| Crystal | Space group | Theory | Result | experiment |
|---|---|---|---|---|
| Cu2InO4 | I41/a | hybrid DFT (HSE06) | calculated electronic band gap 1.7 eV | - |
| K$_{3}$WN$_{3}$ | Cmcm | r²SCAN+SOC | SOC-corrected r2SCAN band gap 1.83 eV | - |
| PuSbOS$_{2}$ | P2$_{1}$/m | r²SCAN+rVV10 | density of states at the Fermi level with spin-orbit coupling 0.65 per eV per atom | - |
| Mn$_{3}$Pd$_{12}$Ge | P4/mmm | DFT (r2SCAN) | Mn 3d orbital occupancy per atom 5.4; occupied Mn 3d band centre relative to E$_{F}$ -2.86 eV; Pd 4d orbital occupancy per atom 9.3; occupied Pd 4d band centre relative to E$_{F}$ -2.71 eV; Ge 4s orbital occupancy per atom 1.5; occupied Ge 4s band centre relative to E$_{F}$ -8.48 eV | - |
| La$_{2}$MnPd$_{4}$Ge$_{3}$ | P$\bar{4}$m2 | DFT (r2SCAN) | stiffness matrix element C$_{11}$ 169 GPa; stiffness matrix element C$_{12}$ 59.5 GPa; stiffness matrix element C$_{13}$ 101 GPa; stiffness matrix element C$_{33}$ 145 GPa; stiffness matrix element C$_{44}$ 41.8 GPa; stiffness matrix element C$_{66}$ 16.3 GPa | - |
| Cr$_{2}$MnSi | Immm | DFT (r2SCAN) | mean net atomic charge of Cr from Bader analysis 0.34 e; mean net atomic charge of Mn from Bader analysis -0.24 e; mean net atomic charge of Si from Bader analysis -0.44 e | - |
| K4Mg3VF12 | Im-3m | r²SCAN+U | net spin moment 0.1 μB/atom | - |
| CsAuTe | Pmma | r²SCAN+rVV10 shifted to the HSE06 gap | refractive index for 589 nm light polarised parallel to the a-axis 3.23; refractive index n$_{b}$ at 589 nm 2.16; refractive index n in the crystallographic c direction at λ = 589 nm 2.92 | - |
| Y4CuTe2Se | P2/m | r²SCAN+rVV10 | Y 4d orbital occupancy per atom 2.2; occupied Y 4d band centre relative to E$_{F}$ -2.58 eV; Cu 3d orbital occupancy per atom 9.6; occupied Cu 3d band centre relative to E$_{F}$ -3.27 eV; Te 5s orbital occupancy per atom 1.6; occupied Te 5s band centre relative to E$_{F}$ -12.32 eV | - |
| LiV$_{2}$I$_{6}$ | C2 | r²SCAN+U+rVV10 | Li-site V$_{zz}$ 0.00 ×10²¹ V/m² | - |
| BaAu2Si | I-42d | DFT (r2SCAN) | plasma frequency 0.64 eV; Fermi-surface rms average of v$_{F}$ 2.68 ×10⁵ m/s; ρ$_{0λ}$ product 355 ×10⁻¹⁶ Ω m²; plasma frequency along the direction where it is lowest 0.55 eV; maximum plasma frequency 0.80 eV; product of resistivity and electron mean free path along the most favourable axis 256 ×10⁻¹⁶ Ω m² | - |
| Cs$_{3}$BaPb$_{2}$F$_{9}$ | P$\bar{3}$m1 | DFT (r2SCAN) | Ba-site V$_{zz}$ -9.08 ×10²¹ V/m²; Ba-site field-gradient asymmetry parameter 0.00; magnitude of the Ba quadrupole coupling constant 51.8 MHz; highest Ba NQR frequency 25.9 MHz; Pb-site V$_{zz}$ 1.31 ×10²¹ V/m²; Pb-site field-gradient asymmetry parameter 0.00 | - |
| Mn$_{2}$AgAu$_{8}$ | C2/m | DFT (r2SCAN) | density of states at the Fermi level with spin-orbit coupling 0.32 per eV per atom | - |
| Cs$_{4}$V$_{2}$O$_{7}$ | C2/m | hybrid DFT (HSE06) | calculated minimum vertical gap between the valence and conduction bands 5.16 eV; calculated fundamental gap including spin–orbit effects 5.14 eV | - |
| K$_{3}$ZnNi$_{2}$F$_{9}$ | P$\bar{3}$m1 | hybrid DFT (HSE06) | largest absolute integrated magnetization in any Ni atomic sphere 1.75 μB | - |
| Bi$_{7}$Cu$_{4}$S$_{12}$ | C2/m | DFT (r2SCAN) | ΔE$_{f}$ -0.3 eV per atom | - |
| K$_{2}$TiH$_{2}$F$_{8}$ | P2$_{1}$/c | hybrid DFT (HSE06) | calculated minimum vertical gap between the valence and conduction bands 7.03 eV; calculated fundamental gap including spin–orbit effects 7.02 eV | - |
| C$_{18}$H$_{17}$BrO$_{4}$ | P$\bar{1}$ | r²SCAN+rVV10 shifted to the HSE06 gap | refractive index at 589 nm in a direction 54° from the a axis 1.57; RI at 589 nm (35° from the c axis) 1.93; refractive index at 589 nm in a direction 40° from the a axis 2.53 | - |
| C4H4N6 | Fdd2 | hybrid DFT (HSE06) | calculated minimum vertical gap between the valence and conduction bands 5.63 eV; calculated fundamental gap including spin–orbit effects 5.63 eV | - |
| MoOBr$_{3}$ | P2$_{1}$/c | r²SCAN+U+rVV10 | largest spin magnetic moment in an atom-centered sphere 0.44 μB; mean spin-splitting energy over the uppermost 1 eV of the occupied bands 0.018 eV; average spin splitting within 1 eV above the conduction band minimum 0.004 eV; energy difference E$_{non}$-AM − E$_{AM}$ between the most stable non-altermagnetic and altermagnetic orders 0.3 meV per magnetic atom | - |
| ordered WTe$_{0.5}$Se$_{1.5}$ | Pm | r²SCAN+rVV10 | stiffness matrix element C$_{11}$ 200 GPa; stiffness matrix element C$_{12}$ 45.9 GPa; stiffness matrix element C$_{13}$ 16.1 GPa; stiffness matrix element C$_{22}$ 173 GPa; stiffness matrix element C$_{23}$ 15.8 GPa; stiffness matrix element C$_{33}$ 30.5 GPa | - |
| Bi2TeSe2 | R3m | r²SCAN+rVV10 | density of states effective mass for electrons 0.19 mₑ; conduction band effective density of states N$_{c}$ at 300 K 2.1e+18 cm^-3; energy difference between the first and second conduction bands 0.83 eV; effective mass of holes 0.37 mₑ; hole density-of-states effective mass 0.37 mₑ; VB effective density of states at 300 K 5.7e+18 cm^-3 | - |
| Cu$_{2}$HfGa | P6$_{3}$/mmc | DFT (r2SCAN) | magnitude of the Hf quadrupole coupling constant 371 MHz; highest Hf NQR frequency 79.4 MHz; Ga-site V$_{zz}$ 6.63 ×10²¹ V/m²; Ga-site field-gradient asymmetry parameter 0.00; magnitude of the Ga quadrupole coupling constant 27.4 MHz; highest Ga NQR frequency 13.7 MHz | - |
| La$_{3}$SiN$_{4}$F | Pnma | DFT (r2SCAN) | stiffness matrix element C$_{11}$ 233 GPa; stiffness matrix element C$_{12}$ 102 GPa; stiffness matrix element C$_{13}$ 81.1 GPa; stiffness matrix element C$_{22}$ 253 GPa; stiffness matrix element C$_{23}$ 113 GPa; stiffness matrix element C$_{33}$ 174 GPa | - |
| Zn$_{3}$GaAl$_{12}$ | P4/mmm | DFT (r2SCAN) | imaginary dielectric function ε$_{2}$ (interband only) at 3 eV 7.7; imaginary dielectric function ε$_{2}$ (interband only) at 5 eV 1.4 | - |
| C$_{16}$H$_{20}$CaO$_{12}$P$_{2}$ | P$\bar{1}$ | r²SCAN+rVV10 | linear pressure coefficient of E$_{g}$ -206 meV/GPa; calculated change in band gap per unit volumetric strain 3.57 eV; calculated derivative of the smallest direct gap with respect to ln V 3.57 eV; inverse volume compressibility 17.3 GPa | - |
| Na$_{2}$PaI$_{8}$ | C2/m | r²SCAN+rVV10 | d$_{NN}$(Pa–I) 2.94 Å; d$_{NN}$(Na–I) 3.07 Å | - |
| TlHSeO$_{4}$ | P2$_{1}$/m | DFT (r2SCAN) | ⟨V$_{Bader}$⟩(Tl) 30.7 Å3; ⟨V$_{Bader}$⟩(H) 1.2 Å3; ⟨V$_{Bader}$⟩(Se) 8.3 Å3; ⟨V$_{Bader}$⟩(O) 16.8 Å3 | - |
| nissonite (Cu$_{2}$Mg$_{2}$(PO$_{4}$)$_{2}$(OH)$_{2}$·5H$_{2}$O) | - | r²SCAN+rVV10 shifted to the HSE06 gap | refractive index nearly perpendicular to (100) at a wavelength of 589 nm 1.58; refractive index n$_{b}$ at 589 nm 1.62; RI at 589 nm (10° from the c axis) 1.62 | refractive index = 1.584 (nissonite, at 589 nm, least principal value) |
| Sc$_{4}$MgRh$_{2}$Ga | R$\bar{3}$m | DFT (r2SCAN) | ρλ product along the least favorable axis 21.0 ×10⁻¹⁶ Ω m² | - |
| Ta$_{3}$W$_{5}$ | Im$\bar{3}$m | DFT (r2SCAN) | volume 17 A^3/atom | - |
| K$_{5}$TlBr$_{6}$ | C2/m | r²SCAN+rVV10 | Br 4p-band center vs. VBM (occupied states) -1.25 eV | - |